Computed values

PBE gives Al3GaSb4 in No. 160 (+0.75% equibiaxial strain in (0001)) a lattice constant a of 4.438 Å, a lattice constant c of 42.97 Å, a density of 4.334 g/cm³, a mean distance to the nearest neighbour of 2.699 Å, a shortest distance from Ga to its first shell of neighbours of 2.694 Å and a longest distance from Ga to its first shell of neighbours of 2.710 Å. PBE predicts that InAu in No. 123 has a lattice constant a of 3.781 Å, a lattice constant c of 2.980 Å, a density of 12.15 g/cm³, a mean distance to the nearest neighbour of 2.980 Å, a shortest distance from In to its first shell of neighbours of 2.980 Å and a longest distance from In to its first shell of neighbours of 3.061 Å. PBEsol gives Zn6S5Te in P3m1 a lattice constant a of 3.871 Å, a lattice constant c of 19.02 Å, a density of 4.575 g/cm³ and a mean distance to the nearest neighbour of 2.339 Å. PBEsol predicts that PtCoK2F6 in No. 123 (remark: doubtful: a missing or small moment may come from starting with too little spin, or none) has a lattice constant a of 4.142 Å, a lattice constant c of 8.553 Å and a mean distance from the Pt site to its 6 nearest neighbours of 2.159 Å. PBE gives Ru2PbSrO6 in No. 121 a lattice constant a of 5.571 Å, a lattice constant c of 8.072 Å, a density of 7.860 g/cm³, a mean distance to the nearest neighbour of 2.121 Å, a shortest distance from Sr to its first shell of neighbours of 2.576 Å and a longest distance from Sr to its first shell of neighbours of 2.786 Å. PBEsol gives LiNaAs2Se4 in No. 8 (uniaxially strained by +1% along [010]) a lattice constant a of 5.580 Å, a lattice constant b of 5.537 Å, a lattice constant c of 11.66 Å, a density of 4.580 g/cm³, a mean distance to the nearest neighbour of 2.472 Å and a shortest distance from As to its first shell of neighbours of 2.330 Å. r2SCAN predicts that YCs3Br6 in No. 225 (under an applied pressure of 1.5 GPa) has a lattice constant a of 11.96 Å, a density of 3.751 g/cm³, a mean distance to the nearest neighbour of 3.089 Å, a shortest distance from Cs to its first shell of neighbours of 3.243 Å, a longest distance from Cs to its first shell of neighbours of 4.237 Å and a change in volume of -8.358 %. PBE predicts that Ru2SrBaO6 in No. 38 (uniaxially strained by +1.5% along [100]) has a lattice constant a of 7.644 Å, a lattice constant b of 3.274 Å, a lattice constant c of 10.38 Å, a density of 6.684 g/cm³, a mean distance to the nearest neighbour of 2.138 Å and a shortest distance from O to its first shell of neighbours of 1.971 Å. PBEsol gives Pb3C2Ge in Cmc21 (at 8 GPa) a lattice constant a of 3.486 Å, a lattice constant b of 23.55 Å, a lattice constant c of 5.767 Å, a density of 10.07 g/cm³, a mean distance to the nearest neighbour of 2.300 Å and a shortest distance from C to its first shell of neighbours of 2.201 Å. PBEsol gives CrMo5N6 in No. 12 (-3% equibiaxial strain in (001)) a lattice constant a of 14.16 Å, a lattice constant b of 2.727 Å, a lattice constant c of 5.660 Å, a density of 9.356 g/cm³, a mean distance to the nearest neighbour of 2.084 Å and a shortest distance from Mo to its first shell of neighbours of 2.080 Å. r2SCAN predicts that MoNb2ZrN4 in No. 8 (+1% equibiaxial strain in (100)) has a lattice constant a of 12.55 Å, a lattice constant b of 3.025 Å, a lattice constant c of 5.146 Å, a density of 7.954 g/cm³, a mean distance to the nearest neighbour of 2.215 Å and a shortest distance from Zr to its first shell of neighbours of 2.264 Å. PBE+D3(BJ) gives MoWSe3S in No. 156 a lattice constant a of 3.246 Å, a lattice constant c of 12.58 Å, a density of 7.936 g/cm³ and a mean distance to the nearest neighbour of 2.490 Å. PBEsol gives LiCu4BiO4 in C2 (-0.5% biaxial strain in the (001) plane) a lattice constant a of 7.815 Å, a lattice constant b of 7.957 Å, a lattice constant c of 5.556 Å, a density of 6.753 g/cm³, a mean distance to the nearest neighbour of 1.883 Å and a shortest distance from Li to its first shell of neighbours of 1.958 Å. PBE gives Co2Pr5Sb in No. 140 a lattice constant a of 7.954 Å and a lattice constant c of 13.73 Å. PBEsol gives SnSi4C3Ge2 in No. 119 a lattice constant a of 3.455 Å, a lattice constant c of 25.40 Å, a density of 4.517 g/cm³ and a mean distance to the nearest neighbour of 2.067 Å. PBEsol predicts that CuVI2F in No. 12 (under an applied pressure of 1.5 GPa) has a lattice constant a of 7.883 Å, a lattice constant b of 7.426 Å, a lattice constant c of 7.597 Å, a density of 5.937 g/cm³, a mean distance to the nearest neighbour of 2.391 Å and a shortest distance from V to its first shell of neighbours of 1.971 Å.